Computed values

Q: What does GGA-PBEsol give for substitutional Zn on the Sc site in B1 SSc (sublattice concentration 1/16)?
A: The density of states within about 0.4 eV of the Fermi energy is 0.489 states/eV per atom.

Task: estimate the DFT-LDA result for substitutional Ru on the Sn site in Cu3Au-type Ni3Sn (sublattice concentration 1/8).
Answer: density of states within about 0.4 eV of the Fermi energy 0.864 states/eV per atom, total magnetization of the cell 0.000 μB and max. atomic spin moment m_s 0.000 μB

Task: estimate the r2SCAN meta-GGA result for substitutional Hf on the Zr site (site 2 of 3) in As2Sb2TiZr3 in P3m1, #156 (sublattice concentration 1/12).
Answer: density of states within about 0.4 eV of the Fermi energy 0.366 states/eV per atom

Task: estimate the DFT-LDA result for Ba5LiNb4O15 in R-3m, #166.
Answer: density of states within about 0.4 eV of the Fermi energy 0.147 states/eV per atom

Q: What does HSE12 give for substitutional Pb on the Ti site in SnTi3 in Pm-3m, #221 (sublattice concentration 1/24)?
A: The density of states within about 0.4 eV of the Fermi energy is 0.732 states/eV per atom.

Task: estimate the PBEsol+SOC result for MgFe3C in Pm-3m.
Answer: density of states within about 0.4 eV of the Fermi energy 0.863 states/eV per atom, max. atomic spin moment m_s 1.424 μB and highest atom-resolved orbital moment m_L in absolute value 0.078 μB

Task: estimate the GGA-PBEsol result for a neutral Cu-on-Co antisite in Co3CuNi2S8 in R3m, #160 (28 atoms/cell).
Answer: density of states within about 0.4 eV of the Fermi energy 0.552 states/eV per atom

Task: estimate the HSE06 hybrid DFT result for substitutional Bi on the Pb site (site 2 of 3) in HgPb3Sn2Te6 in Pm, #6 (sublattice concentration 1/6).
Answer: density of states within about 0.4 eV of the Fermi energy 0.154 states/eV per atom

Q: What does rev-vdW-DF2 give for F6NbRb2 in P-3m1, #164?
A: The density of states within about 0.4 eV of the Fermi energy is 0.886 states/eV per atom.

Q: What does GGA-PBEsol give for substitutional S on the N site (site 2 of 2) in MgNSc3 in P1, #1 (sublattice concentration 1/6)?
A: The density of states within about 0.4 eV of the Fermi energy is 0.960 states/eV per atom.

Q: What does SCAN give for AlMgScY in F-43m, #216?
A: The density of states within about 0.4 eV of the Fermi energy is 0.610 states/eV per atom.

Q: What does r2SCAN meta-GGA give for ScTiVIr2 in I-4m2?
A: The density of states within about 0.4 eV of the Fermi energy is 0.747 states/eV per atom, the shear modulus (VRH average) is 44.10 GPa, the E_VRH is 122.1 GPa, the Poisson's ratio (Hill) is 0.385, the longitudinal sound speed in the polycrystalline material is 4.883 km s⁻¹ and the aggregate shear-wave velocity V_S is 2.113 km s⁻¹.

Q: What does r²SCAN+rVV10 give for a neutral vacancy on the Se sublattice (site 3 of 7) in NbSe7TeW3 in P3m1, #156 (48 atoms/cell)?
A: The density of states within about 0.4 eV of the Fermi energy is 0.298 states/eV per atom.

Q: What does r2SCAN meta-GGA give for Al4Pt3TiY2 in P-4m2, #115?
A: The density of states within about 0.4 eV of the Fermi energy is 0.642 states/eV per atom.

Task: estimate the OFR2 result for GePt10Si4 in P-1, #2.
Answer: density of states within about 0.4 eV of the Fermi energy 0.246 states/eV per atom

Q: What does OFR2 give for a neutral Pt-on-Al antisite in PtPd2Al in Fmmm (32-atom cell)?
A: The density of states within about 0.4 eV of the Fermi energy is 0.750 states/eV per atom.

Task: estimate the HSE06 hybrid DFT result for a neutral vacancy on the N sublattice (site 1 of 3) in CHf6N5 in R-3, #148 (48 atoms/cell).
Answer: density of states within about 0.4 eV of the Fermi energy 0.173 states/eV per atom

Task: estimate the HSE06 hybrid DFT result for substitutional Hg on the Al site (next to 8 Al and 4 Nb) in Al12NbTaTi2 in P4/mmm, #123 (2.08% Hg doping).
Answer: density of states within about 0.4 eV of the Fermi energy 0.247 states/eV per atom

Q: What does r²SCAN-L give for CoGe3Hf3Pt2 in Amm2, #38?
A: The density of states within about 0.4 eV of the Fermi energy is 0.559 states/eV per atom.

Task: estimate the GGA-PBEsol result for a neutral vacancy on the Ni sublattice (site 3 of 3) in CrNi7 in P4/mmm, #123 (32 atoms/cell).
Answer: density of states within about 0.4 eV of the Fermi energy 1.582 states/eV per atom and max. atomic spin moment m_s 1.095 μB

Task: estimate the r²SCAN+SOC result for Ge2Sn3 in Cm, #8.
Answer: density of states within about 0.4 eV of the Fermi energy 0.076 states/eV per atom

Task: estimate the GGA-PBEsol result for substitutional C on the B site in B2GeIr5Mg2 in P4/mbm, #127 (sublattice concentration 1/8).
Answer: density of states within about 0.4 eV of the Fermi energy 0.182 states/eV per atom

Q: What does r²SCAN+SOC give for substitutional Ga on the Si site in FeRuSi2Y2 in P-4m2, #115 (sublattice concentration 1/8)?
A: The density of states within about 0.4 eV of the Fermi energy is 0.701 states/eV per atom.

Task: estimate the optB88-vdW result for Ca2MgCoRh in C2/c.
Answer: density of states within about 0.4 eV of the Fermi energy 0.742 states/eV per atom, electron spin polarization in an energy window around E_F -36.18 % and max. atomic spin moment m_s 1.046 μB